Calculated properties

Within PET-MAD-S 1.6 (machine-learned potential), SnGe3Si12 in R3m, No. 160 (+1.5% biaxial strain in the (0001) plane, other dimensions held) is found to have an energy relative to the unstrained cell of 5.754 meV/atom and a mean in-plane stress, positive in tension of 2.780 GPa.

Within SevenNet-0 (machine-learned potential), AlGaCu2O4 in P-3m1, No. 164 (+1% uniaxial strain along [11-20], other dimensions held) is found to have an energy relative to the unstrained cell of 0.781 meV/atom and a uniaxial stress, positive in tension of 2.290 GPa.

Within DFT (PBE), In3GaP4 in P-43m (-2% uniaxial strain along [110]) is found to have an energy relative to the unstrained cell of 3.026 meV/atom and a uniaxial stress, positive in tension of -1.928 GPa.

Within DFT (PBEsol), Sn2Si3Ge5 in I-4m2 (-2.4% uniaxial strain along [110]) is found to have an energy relative to the unstrained cell of 3.681 meV/atom and a uniaxial stress, positive in tension of -1.944 GPa.

Within SevenNet-l3i5 (machine-learned potential), TiZr2HfO8 in P-42m, No. 111 (-0.75% uniaxial strain along [001]) is found to have an energy relative to the unstrained cell of 0.544 meV/atom and a uniaxial stress, positive in tension of -2.086 GPa.

Within r2SCAN meta-GGA, H2Mg2SiO5 in Imm2, No. 44 (+2% biaxial strain in the (001) plane) is found to have an energy relative to the unstrained cell of 4.072 meV/atom and a mean in-plane stress, positive in tension of 3.011 GPa.

AlGaN2 in P3m1, No. 156 (-2.4% biaxial strain in the (11-20) plane, other dimensions held) was studied in CHGNet 0.3.0 (machine-learned potential), where its energy relative to the unstrained cell equals 17.11 meV/atom and its mean in-plane stress, positive in tension equals -10.67 GPa.

rocksalt tin telluride (+2.4% uniaxial strain along [110], other dimensions held) was studied in DFT-LDA, where its energy relative to the unstrained cell equals 4.539 meV/atom and its uniaxial stress, positive in tension equals 1.907 GPa.

zincblende cadmium oxide (+1.5% biaxial strain in the (001) plane, other dimensions held) was studied in DFT-LDA, where its energy relative to the unstrained cell equals 5.017 meV/atom and its mean in-plane stress, positive in tension equals 3.264 GPa.

Within DFT (PBE), a 2D sheet of W3MoS2Se6 (-3% biaxial strain in its plane) is found to have an energy relative to the unstrained cell of 27.93 meV/atom and a mean in-plane stress, positive in tension of -5.002 N/m.

Within rev-vdW-DF2, SnGeBi2Te5 in R3m, No. 160 (+1.5% shear strain between [1-100] and [0001]) is found to have an energy relative to the unstrained cell of 0.208 meV/atom and a shear stress of 0.119 GPa.

Within DFT (PBEsol), NaZnF3 in Pnma (+3% biaxial strain in the (001) plane) is found to have an energy relative to the unstrained cell of 7.478 meV/atom and a mean in-plane stress, positive in tension of 3.471 GPa.

Sn2ZnCdSb4 in I-4, No. 82 (-3% uniaxial strain along [100], other dimensions held) was studied in DFT (PBE), where its energy relative to the unstrained cell equals 5.728 meV/atom and its uniaxial stress, positive in tension equals -1.742 GPa.

Within SevenNet-0+D3(BJ) (machine-learned potential), In8TeS3Se4 in P3m1, No. 156 (-2% uniaxial strain along [1-100]) is found to have an energy relative to the unstrained cell of 1.650 meV/atom and a uniaxial stress, positive in tension of -0.930 GPa.

CoFeMn2 in P4mm, No. 99 (+0.75% biaxial strain in the (110) plane) was studied in MEAM (force field), where its energy relative to the unstrained cell equals 1.245 meV/atom and its mean in-plane stress, positive in tension equals 2.212 GPa.

Cu2NiCo in P3m1, No. 156 (-2% biaxial strain in the (0001) plane) was studied in EAM (force field), where its energy relative to the unstrained cell equals 10.35 meV/atom and its mean in-plane stress, positive in tension equals -7.569 GPa.